Simulation summary

According to r2SCAN meta-GGA, Sc6UO12 (space group R-3) has a ρ of 5.14 g/cm³, a signed distance to the hull of all other phases (positive above) of 7 meV per atom and a cohesive energy per atom of 7.09 eV per atom. At the r2SCAN+rVV10 level, MoTe2O7 (space group P21/c) shows a ρ of 5.36 g/cm³, a signed distance to the hull of all other phases (positive above) of -5 meV per atom and a cohesive energy per atom of 4.61 eV per atom.